{"formula": "SrMg2Pd", "sg": "#63", "case": "neutral point defect H(i), 32-atom cell", "xc": "DFT (r2SCAN)", "DOS within ~0.4 eV of E_F [states/eV per atom]": 0.506}
{"formula": "Sc3Zr", "sg": "#12", "case": "point defect Lu(Sc) (site 1 of 3), 1 in 24", "xc": "hybrid DFT (HSE06)", "DOS within ~0.4 eV of E_F [states/eV per atom]": 1.210}
{"formula": "Sr3Ta4O12", "sg": "#204", "case": "neutral point defect V(Sr), 38-atom cell", "xc": "TASK", "DOS within ~0.4 eV of E_F [states/eV per atom]": 0.143}
{"formula": "Ti2PdCu2Zn2", "sg": "#166", "case": "neutral point defect Zn(Pd), 28-atom cell", "xc": "SOGGA", "DOS within ~0.4 eV of E_F [states/eV per atom]": 0.568, "spin polarization ratio near the Fermi energy [%]": -0.90, "net spin magnetization integrated over the cell [Bohr magnetons]": 4.336, "largest local spin magnetic moment μ_spin [Bohr magnetons]": 0.468}
{"formula": "ScIn2S4", "sg": "Imma", "case": "neutral In vacancy (4-fold site), 28-atom cell", "xc": "hybrid DFT (HSE06)", "DOS within ~0.4 eV of E_F [states/eV per atom]": 0.158}
{"formula": "Sc2CoRuC4", "sg": "#115", "xc": "HISS", "DOS within ~0.4 eV of E_F [states/eV per atom]": 0.337, "ΔE_mix vs. P4/nmm ScRuC2 and P4/nmm ScCoC2 [meV/atom]": -12.80}
{"formula": "TiPd9Te2", "sg": "#123", "case": "neutral point defect Ti(Te), 24-atom cell", "xc": "MGGAC", "DOS within ~0.4 eV of E_F [states/eV per atom]": 0.599}
{"formula": "Ni2Cu5", "sg": "#71", "xc": "DFT (PBEsol)", "DOS within ~0.4 eV of E_F [states/eV per atom]": 0.710}
{"formula": "Sr2Rh4GeSb3", "sg": "#115", "case": "neutral point defect Rh(Sb) (4-fold site), 30-atom cell", "xc": "DFT (r2SCAN)", "DOS within ~0.4 eV of E_F [states/eV per atom]": 0.626}
{"formula": "In4Ga2N5As", "sg": "P1", "case": "Pb substituting for Ga (4-fold site), 1 in 4", "xc": "hybrid DFT (HSE06)", "DOS within ~0.4 eV of E_F [states/eV per atom]": 0.037}
{"formula": "RuPt2Al4", "sg": "R-3m", "xc": "BEEF-vdW", "DOS within ~0.4 eV of E_F [states/eV per atom]": 0.291}
{"formula": "GaAl2N2As", "sg": "P3m1", "case": "Cd substituting for Al (site 3 of 4), 1 in 16", "xc": "optB86b-vdW", "DOS within ~0.4 eV of E_F [states/eV per atom]": 0.082}
{"formula": "InAlPSb", "sg": "#11", "xc": "DFT (PBEsol)", "DOS within ~0.4 eV of E_F [states/eV per atom]": 0.333}
{"formula": "TiWCo4", "sg": "#187", "case": "point defect Hf(Ti), 1 in 6", "xc": "r2SCAN+rVV10", "DOS within ~0.4 eV of E_F [states/eV per atom]": 1.114, "spin polarization ratio near the Fermi energy [%]": -28.93, "net spin magnetization integrated over the cell [Bohr magnetons]": 40.54, "largest local spin magnetic moment μ_spin [Bohr magnetons]": 1.775}
{"formula": "Zr2N", "sg": "#164", "case": "neutral point defect V(Zr), 27-atom cell", "xc": "DFT (r2SCAN)", "DOS within ~0.4 eV of E_F [states/eV per atom]": 0.705}
{"formula": "ZrPtNi4", "sg": "F-43m", "xc": "vdW-DF3-opt1", "DOS within ~0.4 eV of E_F [states/eV per atom]": 1.126}
{"formula": "ScHfPd6", "sg": "#123", "xc": "DFT (r2SCAN)", "DOS within ~0.4 eV of E_F [states/eV per atom]": 0.394}
{"formula": "Zn7Al", "sg": "#187", "case": "neutral point defect V(Zn) (site 2 of 3), 48-atom cell", "xc": "mBEEF", "DOS within ~0.4 eV of E_F [states/eV per atom]": 0.212}
{"formula": "silver(II) hexafluoroantimonate (AgSb2F12)", "sg": "#2", "xc": "r2SCAN+D3(BJ)", "DOS within ~0.4 eV of E_F [states/eV per atom]": 0.209}
{"formula": "Zr2Fe3Ni", "sg": "#166", "case": "neutral point defect Fe(Ni), 24-atom cell", "xc": "DFT (PBEsol)", "remark": "not the ground state", "DOS within ~0.4 eV of E_F [states/eV per atom]": 1.090, "spin polarization ratio near the Fermi energy [%]": -16.49, "largest local spin magnetic moment μ_spin [Bohr magnetons]": 1.558}
{"formula": "Y2BiTe", "sg": "#166", "case": "point defect S(Te), 1 in 7", "xc": "r2SCAN+rVV10", "DOS within ~0.4 eV of E_F [states/eV per atom]": 0.371}
{"formula": "Pd2Cu3", "sg": "#12", "case": "neutral point defect V(Cu) (site 1 of 2), 30-atom cell", "xc": "HSE12s", "DOS within ~0.4 eV of E_F [states/eV per atom]": 0.194}
{"formula": "CaLa4Ag5", "sg": "#123", "case": "neutral point defect Ag(Ca), 40-atom cell", "xc": "DFT (r2SCAN)", "DOS within ~0.4 eV of E_F [states/eV per atom]": 0.878}
{"formula": "Ti5IrGa2", "sg": "I4/mmm", "case": "neutral Ga-on-Ti antisite (next to 2 Ga, 4 Ir and 8 Ti), 32-atom cell", "xc": "DFT (r2SCAN)", "DOS within ~0.4 eV of E_F [states/eV per atom]": 0.787}